Simulation summary

Within PBEsol, a two-dimensional structure of GeHfO3 is found to have an E_vac − E_CBM of 2.94 eV.
The (11-20) surface of AlB2P2As (P3m1) (8.7 Å film) was studied in PBE, where its E_vac − E_CBM equals 4.60 eV.